Calculated properties

| Compound | Symmetry | System | Functional | Remark | Result |
|---|---|---|---|---|---|
| ZnLa3O6 | Cmc2_1, #36 | - | r²SCAN+SOC | - | density of states within about 0.4 eV of the Fermi level 0.891 states/eV per atom |
| body-centered cubic Ta | - | - | LDA (VWN) | - | density of states within about 0.4 eV of the Fermi level 1.379 states/eV per atom |
| Zn5Pd4Hf | P4/mmm, #123 | (110) surface, 4.4 Å thin film | HSE06 | doubtful: it includes the strain energy of another functional's geometry | surface energy 1.3 J/m² |
| GaIn3TeSeS2 | Pm, #6 | - | AM05 | - | formation energy -0.4 eV per atom |
| ordered Cd0.25Zn0.75S | P-4m2, #115 | arsenic substitutional on sulfur (As_S) (next to 2 Cd and 2 Zn), 25% As doping | r²SCAN | - | lattice constant c 11.82 Å; mean distance from the doped site to its 4 nearest neighbours 2.554 Å; change in volume per atom 2.348 % |
| Sn3Pb3S4Se2 | P3m1, #156 | neutral selenium vacancy (V_Se) (next to 3 Pb and 3 Sn), supercell of 36 atoms | r²SCAN | doubtful: the cells may differ in a second way, such as a distortion that only some of them made, so their differences needn't come from the stated change | largest shift of a host atom 0.547 Å |
| Al4Ti2Sc | I4/mmm, #139 | - | HSE06 | - | density of states within about 0.4 eV of the Fermi level 0.628 states/eV per atom |
| Pt2VMoSe8 | P2, #3 | neutral platinum vacancy (Vac_Pt) (site 1 of 2), supercell of 24 atoms | r²SCAN+rVV10 | doubtful: the average over energy may be far from the value at the Fermi level itself, and can even change the other way | density of states within about 0.4 eV of the Fermi level 0.284 states/eV per atom |
| PtY3 | Pnma, #62 | (100) surface, 10.5 Å thin film | HSE06 | - | calculated band gap 0.0 eV |
| Zn5Pb5Se8Te2 | P1, #1 | sulfur substitutional on selenium (S_Se) (site 8 of 8), 1-in-16 replacement | PET-OMat-S (machine-learned potential) | - | substitution energy 0.0 eV |
| Ni2Co2GeSi3 | Fmm2, #42 | - | BEEF-vdW | - | density of states within about 0.2 eV of the Fermi level 0.378 states/eV per atom; spin polarisation near the Fermi level -32.78 %; largest spin moment on one atom 0.349 μB |
| Pb4Sn4Se3Te5 | Cm | Ge substituting for Pb (site 1 of 3), 1 in 8 | vdW-DF2 | doubtful: it includes the strain energy of another functional's geometry | substitution energy 0.6 eV |
| Rh3ScSi7 | R-3c, #167 | indium substitutional on silicon (In_Si) (9-fold site), 1-in-28 replacement | HSE06 | - | substitution energy 1.1 eV |
| GaAgSc | P6_3/mmc, #194 | (11-20) surface, 4.4 Å thin film | r²SCAN | - | mean distance to the nearest neighbour 2.785 Å; distance between the film's outermost nuclei 2.673 Å; shortest distance between two atoms 2.735 Å |
| Ni4CaSi6 | I-42m, #121 | - | GGA-PBEsol | - | density of states within about 0.4 eV of the Fermi level 0.355 states/eV per atom |
| Ta2WN3 | P3 | Sb substituting for W, 1 in 6 | GGA-PBEsol | doubtful | substitution energy 3.2 eV |